Simulation summary

We ran PBEsol on HSE06 geometries on the C_O-C_O complex in m-hafnium oxide (charge +1, spin 1/2, on the O site with 3 Hf at a mean 2.08 Å and the O site with 3 Hf at a mean 2.08 Å, about C1 symmetry, nucleus: Hf with 5 O at 2.08 to 2.18 Å and 2 C at 2.22 to 2.29 Å, 2.29 Å from the atom with the most spin) (remark: hardly checked against measurements for such a metal; the orbital term is left out, and may be large; the isotropic part lacks core polarization) and found that its A_iso(¹⁷⁷Hf) is -15.9 MHz and its b(¹⁷⁷Hf) in A∥ = a + 2b is 14.7 MHz.